| compound | symmetry | theory | low-frequency dielectric constant | measured |
|---|---|---|---|---|
| AlRbCs2F6 | #225 | r2SCAN | 7.1 | - |
| HgPd2P2S2 | #14 | r2SCAN+rVV10 | 12.4 | - |
| H3O5LiSe | #1 | r2SCAN | 5.6 | - |
| β-BaB2O4 | - | r2SCAN | 7.6 | static permittivity 8.1 (β, single crystal, along c, unclamped) |
| Na3AlP2O8 | #15 | r2SCAN | 8.4 | - |
| AgDy3GeS7 | #173 | r2SCAN | 15.9 | - |
| wurtzite ZnSe | - | r2SCAN | 9.3 | ZnSe (F-43m): static permittivity 9.2 (300 K) |
| BaN6 | #166 | r2SCAN | 7.8 | BaN6 (P21/m): static permittivity 7.7 |
| MoO3 | #9 | r2SCAN | 19.7 | MoO3 (phase not stated): static permittivity 12 (77 K, at 10 kHz) |
| Ti2O7C4 | #65 | r2SCAN+rVV10 | 22.2 | - |
| Hf2MgCaN4 | #166 | r2SCAN | 49.6 | - |
| RbAlMo2O8 | P-3m1 | HSE06 | 6.6 | - |
| MoO3·H2O | #36 | r2SCAN+rVV10 | 53.9 | - |
| cubic K2LiAlF6 | Fm-3m | r2SCAN | 6.9 | - |
| Al2Ba3As4 | #62 | r2SCAN | 18.4 | - |
| NbK2SbO6 | #166 | r2SCAN | 60.2 | - |
| TlSCN | Pbcm | r2SCAN | 21.7 | - |
| 2H-LiNbSe2 | P63/mmc | r2SCAN | 16.0 | - |
| WRb2O4 | #12 | r2SCAN | 6.2 | - |
| Al2HgS4 | #82 | r2SCAN+rVV10 | 9.7 | - |
| Bi3LiO4Br2 | #38 | r2SCAN | 24.1 | - |
| Ruddlesden-Popper Zr2Ba3S7 | #139 | r2SCAN+rVV10 | 50.0 | - |
| NbLaSr2O6 | #4 | r2SCAN | 27.6 | Sr(La0.5Nb0.5)O3 (alloy): static permittivity 37 (ceramic, microwave frequency) |
| Ba4Sb2O | #107 | r2SCAN | 22.9 | - |